Computed values

Se substituting for S (site 4 of 5) in a sheet of Nb2W2MoS10 (1 in 20) was studied in PBEsol, where its calculated largest eigenvalue gap in the neighborhood of the Fermi level equals 1.403 eV and its calculated HOMO-LUMO gap equals 0.000 eV.

A sheet of GeCr2SiTe6 in #146 (2 ML) was studied in rVV10, where its ionisation energy equals 5.15 eV.

The (010) facet of intermetallic PdAuSn8 in #21 (5.8 Å thick film) was studied in PBEsol, where its average nearest-neighbour interatomic distance equals 2.757 Å, its slab thickness between the outermost nuclei equals 2.739 Å and its minimum interatomic distance equals 2.747 Å.

SnGe (tin germanide) in #166 was studied in PBE (remark: doubtful: it includes the strain energy of another functional's geometry), where its formation enthalpy equals 0.04 eV atom⁻¹.

Within HSEsol, a sheet of WMoTe4 is found to have an ionisation energy of 5.19 eV.

The (111) facet of rhodium (Rh) (10.9 Å thick film) was studied in PBE, where its surface formation energy equals 2.00 J/m².

rock-salt ScN in Fm-3m was studied in PBEsol, where its D(E) averaged from about 0.2 eV below to about 0.2 eV above E_F equals 0.029 states/eV per atom.

VNbO5 in P1 was studied in PBE, where its calculated band gap equals 1.79 eV.

Within GFN1-xTB (tight binding), GeSi3 in #115 is found to have a calculated HOMO-LUMO gap of 0.146 eV.

Measurements on bulk SiC (cubic, F-43m) find a smallest direct gap of 6.0 eV (300 K). The (10-10) facet of 2H-silicon carbide (hydrogen-terminated film, 13.4 Å thick) was studied in PBE+rVV10L, where its calculated smallest direct gap equals 2.888 eV.

intermetallic Ru3Cu3Al2 in #166 was studied in LDA, where its lattice parameter a equals 4.150 Å and its lattice parameter c equals 19.88 Å.

A (001) film of hafnium oxide (HfO2) (roughly 8 Å in thickness, outermost Hf sites occupied by Ge) was studied in HSE06@PBE, where its ionisation energy equals 8.32 eV.

Within HSE06@PBE, Al3As2Sb in P3m1 is found to have a calculated largest eigenvalue gap in the neighborhood of the Fermi level of 1.038 eV and a calculated HOMO-LUMO gap of 1.038 eV.

The (110) facet of HfTiN2 (hafnium titanium nitride) in #123 (8.8 Å thick film) was studied in LDA (remark: doubtful: the k-mesh, or the interpolation on it, may be too coarse), where its D(E) averaged from about 0.2 eV below to about 0.2 eV above E_F equals 0.505 states/eV per atom.

Within LDA, the (100) facet of intermetallic NiCuAl in #44 (5.5 Å thick film) (remark: doubtful: it includes the strain energy of another functional's geometry) is found to have a surface formation energy of 2.52 J/m².

As replacing Ge (As_Ge) in Ta2W2GeSi7 in #8 (1 in every 4 substituted) was studied in PBEsol, where its D(E) averaged from about 0.4 eV below to about 0.4 eV above E_F equals 0.237 states/eV per atom.

Na4BrCl3 in #221 was studied in PBEsol+D3(BJ), where its volume per atom equals 21.9 Å³/atom.

Ga replacing Al (Ga_Al) in In2AlAs3 (indium aluminum arsenide) in #119 (1 in every 5 substituted) was studied in PBE+D3 (remark: doubtful: it includes the strain energy of another functional's geometry), where its ΔE_sub equals 0.29 eV.

Within LAK, Sn replacing Sb (Sn_Sb) (site 2 of 3) in a sheet of BiSb3S3Te3 (1 in every 6 substituted) (remark: doubtful: the moment doesn't fit the electron count, so bands are partly filled on this k-mesh) is found to have a total magnetization of the cell of 0.778 μ_B and a maximum atom-resolved spin moment of 0.160 μ_B.

The (100) facet of lithium zinc thiophosphate (LiZnPS4) in #82 (11.4 Å thick film) was studied in PBEsol, where its ionisation energy equals 6.26 eV.

Nb3WS3Se4Te in #8 was studied in rev-vdW-DF2, where its volume per atom equals 21.4 Å³/atom.

Within PBEsol, a neutral Pd-on-Ga antisite in LaPd2Ga3 in P6/mmm (36-atom cell) is found to have a mean outward displacement of first-shell atoms from the defect site of 0.002 Å and a maximum change in position of a host atom of 0.119 Å.

P substituting for S in Janus SnSSe in P3m1 (1 in 9) was studied in r2SCAN+D3(BJ), where its lattice parameter a equals 3.767 Å, its lattice parameter c equals 5.874 Å, its average distance from the dopant site to its 3 nearest neighbors equals 2.606 Å and its lattice volume change on a per-atom basis equals -2.247 %.

Within SevenNet-l3i5+D3(BJ) (machine-learned potential), the (010) surface of Ga3AlAs2P2 in Cm (7.9 Å film) is found to have a surface formation energy of 0.96 J/m².

The (100) surface of TiMo3CN in Imm2 (6.4 Å film) was studied in PBE, where its surface formation energy equals 2.11 J/m².

Within PBEsol, the (0001) surface of β-Sn3N4 in P63/m (8.6 Å film) is found to have an average nearest-neighbour interatomic distance of 2.011 Å, a slab thickness between the outermost nuclei of 7.633 Å and a minimum interatomic distance of 1.955 Å.

The (100) facet of orthorhombic molybdenum digermanide (9.5 Å thick film) was studied in r2SCAN, where its work function φ equals 4.86 eV.

Within PBEsol, Cs3V2CrF12 (cesium vanadium chromium fluoride) in #38 is found to have a mean interatomic distance between chromium and its 6 nearest neighbouring atoms of 1.920 Å.

Within LDA, the (11-20) facet of Ti2ZrCN2 in #156 (6.2 Å thick film) is found to have a work function φ of 3.28 eV.

Ga2AlP3 in I-4m2 was studied in PBE0@PBE, where its calculated largest eigenvalue gap in the neighborhood of the Fermi level equals 2.897 eV and its calculated HOMO-LUMO gap equals 2.897 eV.

Within r2SCAN, Mg replacing Si (Mg_Si) (site 4 of 9) in GeSi9 in #160 (1 in every 36 substituted) (remark: doubtful) is found to have a total magnetization of the cell of 0.148 μ_B and a maximum atom-resolved spin moment of 0.020 μ_B.

intermetallic Nb6HgSn in #200 was studied in LAK (remark: doubtful: it includes the strain energy of another functional's geometry), where its formation enthalpy equals 0.08 eV atom⁻¹.